Simulation summary

* amorphous-phase InGaZnO<sub>4</sub>, O atom (bonded to 2 In, 1 Ga and 1 Zn at 1.85 to 2.49 Å), defect-free, quenched sample 1: HSE06 on r2SCAN geometries (remark: such values missed their lab check; a learned potential made the glass) C_Q(¹⁷O) 3.48 MHz